First-principles data

orthorhombic Hf3NbRu4 (Pmmm); DFT (r2SCAN); minimum niobium–ruthenium bond distance d_min: 2.75 angstrom; minimum hafnium–ruthenium bond distance d_min: 2.76 angstrom
tetragonal Y2Cu2Au (P4/mbm); DFT (r2SCAN); dNN(Cu–Cu): 2.41 angstrom; minimum yttrium–copper bond distance d_min: 2.79 angstrom; minimum copper–gold bond distance d_min: 2.92 angstrom